When a tellurium substitutional on sulfur (TeS) (next to 2 Hf and 1 Zr) in a sheet of HfZrS2Se2 (1 in every 12 substituted) is calculated with PET-MAD-S 1.6 (machine-learned potential), the substitutional energy is 1.18 eV.
When a manganese substitutional on chromium (MnCr) in WCr4Al (space group F-43m) (1 in every 16 substituted) is calculated with MACE-MPA-0 (machine-learned potential), the substitutional energy is 0.00 eV.
When a tin substitutional on carbon (SnC) (site 6 of 6) in GeSiC3 (space group Cm) (1 in every 18 substituted) is calculated with HSE, the substitutional energy is 0.74 eV.
We ran BEEF-vdW on a gold substitutional on palladium (AuPd) (next to 2 Cr, 8 Pd and 2 Zn) in CrPd6Zn (space group Pmmm) (1 in every 24 substituted) (remark: doubtful: it includes the strain energy of another functional's geometry) and found that its substitutional energy is 0.06 eV.
We ran GGA-PBEsol on a rhenium substitutional on silicon (ReSi) in orthorhombic BeSiN2 (space group Pna21) (1 in every 8 substituted) (remark: doubtful: two programs disagree under PBEsol) and found that its substitutional energy is 6.73 eV.
We ran PET-MAD-S 1.6 (machine-learned potential) on Ga substituting for Al in Ag7Al (space group Fm-3m) (1 in 4) and found that its substitutional energy is 0.09 eV.
When Sc substituting for Ta (4-fold site) in Ta2W2S7Te (space group P1) (1 in 4) is calculated with LDA (remark: doubtful: it includes the strain energy of another functional's geometry), the substitutional energy is -0.20 eV.
We ran AM05 on a substitutional scandium impurity (ScAu) in Au (1 in every 27 substituted) (remark: doubtful: it includes the strain energy of another functional's geometry) and found that its substitutional energy is -2.25 eV.
When an arsenic substitutional on tellurium (AsTe) (site 2 of 2) in Mo2SSe2Te (space group Cm) (1 in every 4 substituted) is calculated with r2SCAN+D3(BJ), the substitutional energy is 0.73 eV.
When As substituting for Se (site 1 of 3) in Zn7S4Se3 (space group R3m) (1 in 9) is calculated with GGA-PBEsol, the substitutional energy is 1.92 eV.
When Mg substituting for Zn (site 2 of 2) in Zn3Sn2O7 (space group Cmc21) (1 in 12) is calculated with r²SCAN, the substitutional energy is -2.74 eV.
When Ag substituting for Pt (next to 3 Ca, 4 Pt, 3 Sn and 1 Y) in CaYPt4Sn2 (space group P-6m2) (1 in 16) is calculated with HSE, the substitutional energy is 1.05 eV.
We ran GGA-PBEsol on N substituting for C in Ta4GaAlC2 (space group P-6m2) (1 in 8) and found that its substitutional energy is -0.57 eV.
When a tin substitutional on aluminum (SnAl) in SrGa3Al4 (space group P4/mmm) (1 in every 16 substituted) is calculated with r2SCAN-L (remark: doubtful: it includes the strain energy of another functional's geometry), the substitutional energy is 0.66 eV.
We ran BLYP on an aluminum substitutional on gallium (AlGa) in Y2IrGa3 (space group P63/mmc) (1 in every 18 substituted) (remark: doubtful: it includes the strain energy of another functional's geometry) and found that its substitutional energy is -0.45 eV.
We ran PET-MAD-S 1.6 (machine-learned potential) on a silicon substitutional on carbon (SiC) in Sc2RuAgC (space group P4/mmm) (1 in every 6 substituted) and found that its substitutional energy is 3.22 eV.